Computed values

crystal & symmetry & case & functional & remark & result \\
\hline
bare C54-TiSi2(001) & - & N atom (bonded to N, and to Si and 2 Ti of the surface; one of 2 alike) of intact adsorbed N2, coverage 0.64 per nm² & r2SCAN ΔSCF on r2SCAN+rVV10 geometries & its lab check passed, but had no case like this; the thin slab distorts; the surface is metastable, as it has a lower form; a bond of the surface opens & BE(N 1s) relative to the Fermi edge with single-line experimental calibration 398.09 eV \\
electron-induced dipolar dissociation of gaseous SiHClI₂ into I⁻ and SiHClI⁺ & - & - & ωB97M-V//ωB97X-D3(BJ) & not checked against measurements & 0 K thermochemical limit for the reaction 7.59 eV \\
a-Si₃N₄ slab terminated by NH₂ (4.3 nm⁻²) and NH (4.3 nm⁻²) & - & reaction NH2* + iPrOH → OiPr* + NH3 (iPrOH = isopropanol), surface cell area 1.16 nm² & optB88-vdW//r2SCAN+rVV10 & r2SCAN+rVV10 missed its lab check on barriers; its edge-sharing tetrahedra may be unusually reactive; one patch of a glass that a learned potential made; the slab has a lower form & activation energy Ea referenced to the adsorbed state 1.54 eV; apparent activation energy relative to the separated reactants 0.59 eV \\
pair of neutral Ne and Ta atoms in vacuum & - & sign convention: + for a positive Ta end, state: lowest found & scalar-relativistic r2SCAN & - & dipole moment μ at an interatomic distance of 0.6 Å -5.19 D; dipole moment μ at an interatomic distance of 0.7 Å -2.55 D; dipole moment μ at an interatomic distance of 0.8 Å -2.46 D; dipole moment μ at an interatomic distance of 0.9 Å -2.74 D; dipole moment μ at an interatomic distance of 1 Å -2.63 D; dipole moment μ at an interatomic distance of 1.1 Å -2.33 D \\
amorphous InGaZnO4 of low density (4.75 g/cm³) & - & O atom (bonded to 1 In, 1 Ga and 1 Zn; 2.81 Å from the defect) at interstitial H (charge -1; as H on metal; nearest metals Zn at 1.6 Å, Zn at 1.7 Å, Ga at 3.7 Å, In at 3.8 Å and Zn at 3.9 Å) & HSE06 on r2SCAN geometries & such values missed their lab check; a learned potential made the glass; usually not the lowest form at this charge; includes a lasting rearrangement of the glass & nuclear quadrupole coupling constant C_Q of ¹⁷O 4.97 MHz \\
C & Fd-3m & Ga at a substitutional site, defects of charge -1 at 1 × 10²⁰ cm⁻³, no scattering by free electrons or holes & r2SCAN + T-matrix and Boltzmann transport & this method missed its lab check on dopants that give free carriers & suppression of the phonon thermal conductivity at 300 K 76 %; thermal resistivity increment ΔW (300 K) 1.3 m K/kW \\
wurtzite AlN with Lu on 16.7% of the cation sites & - & (0001) film at +1% biaxial strain, one quasi-random Al40Lu8N48 cell, single domain & r2SCAN+rVV10 & not checked against measurements & elastic modulus C11 322 GPa; elastic modulus C12 132 GPa; elastic modulus C13 119 GPa; elastic modulus C33 269 GPa; elastic modulus C44 109 GPa \\
substitutional C on the O site near the a-SiO₂/a-InGaZnO₄ interface, model 2 & - & a-InGaZnO₄ side of interface 1, d = 2.0 Å & TASK & one site in one model; the glass itself may hold the carrier; includes a wider rearrangement of the stack; the same calculation in HSE06 missed its lab check & (+1/0) charge transition level above the a-InGaZnO₄ VBM 2.03 eV \\
clean (0001) surface of ruthenium & - & Ti atom (bonded to 4 Cl, and to Ru of the surface) of intact adsorbed TiCl4, at a coverage of 0.99/nm² & RPBE ΔSCF on r2SCAN+rVV10 geometries & its lab check passed, but had no case like this; its calibration, in a metal, may not carry over; less sure for a transition metal in a compound & BE(Ti 2p3/2) relative to the Fermi edge with single-line experimental calibration 454.54 eV \\
bare (101) surface of anatase TiO₂ & - & ordered monolayer of the alcohol C8H18O (R-OH → RO* + H*, R = octyl, H* on a surface anion), grafting density 3.45 molecules/nm², 2 per simulation cell & rev-vdW-DF2 & this kind of calculation missed its lab check; protons moved, so the layer isn't quite the equation's product & monolayer height, measured from the uncoated surface's highest atom to the molecules' highest atom with H omitted 7.5 angstrom \\
Se1 Sn3 Zr5 & P6₃/mcm & r2SCAN-optimized geometry & LAK + Boltzmann transport with a constant mean free path & not checked against measurements & three-axis-averaged transverse orbital Δρ/ρ(0) at Bℓ = 100 T nm (ℓ the mean free path) 2.8 %; three-axis-averaged transverse orbital Δρ/ρ(0) at Bℓ = 1000 T nm (ℓ the mean free path) 74 %; orbital Δρ∥/ρ0 averaged over three axes at Bℓ = 100 T·nm 1.2 %; orbital Δρ∥/ρ0 averaged over three axes at Bℓ = 1000 T·nm 28 % \\
gaseous TiCl(OH)2 & - & name: chlorodihydroxotitanium & CCSD(T)//ωB97X-D3(BJ) & not checked against measurements & adiabatic IE 7.93 eV \\